Calculated properties

| Compound | Space group | System | Theory | Remark | Workfunction [eV] |
|---|---|---|---|---|---|
| C3 Nb2 Ta1 | No. 139 | (001) surface plane, 20.2 Å thick film | PBEsol+SOC | - | 3.7 |
| Hf1 S1 Te1 | No. 156 | freestanding sheet, thickness of 2 layers | LDA+SOC | doubtful | 5.1 |
| PdNi | P-3m1 | (10-10) surface, 6.9 Å film | DFT (LDA) | - | 5.3 |
| MoP | P-6m2 | (11-20) surface, 8.0 Å film | DFT-PBE | - | 4.7 |